Task: estimate the hybrid DFT (HSE06) result for N on O's site in a stack of monoclinic HfO2(010) between TiN(001) electrodes (7.0 Å from the electrode's outer plane at interface 1, in the monoclinic HfO2, at a site bonded to 3 Hf, 9.4×10¹³ per cm²) (remark: one site in one model; includes a wider rearrangement of the stack; not checked against measurements).
Answer: formation energy at the electrode's Fermi level (against N2 molecules and O2 molecules) 2.16 eV